{"compound": "Sc2O3", "space_group": "R-3c", "system": "on the lattice of In2O3", "method": "LDA", "theoretical E_g^dir [eV]": 3.918, "measured": "unstrained Sc2O3 (cubic, Ia-3): band gap = 6.0 eV"}
{"compound": "SiGe", "space_group": "Pmna, #53", "system": "-1% isotropic strain within the (001) plane", "method": "r²SCAN", "largest Si–ligand distance in the first coordination shell [angstrom]": 2.392, "ε_zz (z normal to the (001) plane) [%]": 0.708}
{"compound": "GaScN2", "space_group": "P4/mmm, #123", "system": "uniaxial [110] strain of +1.6%", "method": "GGA-PBE", "average strain perpendicular to the loading direction [%]": -0.427}
{"compound": "PbZnTi4C2", "space_group": "P-6m2, #187", "method": "GGA-PBE", "unit-cell edge length a [angstrom]": 3.149, "c [angstrom]": 13.85, "ρ [g/cm^3]": 6.817, "mean NN distance [angstrom]": 2.341, "min. Ti–1NN distance [angstrom]": 2.130, "largest Ti–ligand distance in the first coordination shell [angstrom]": 2.136}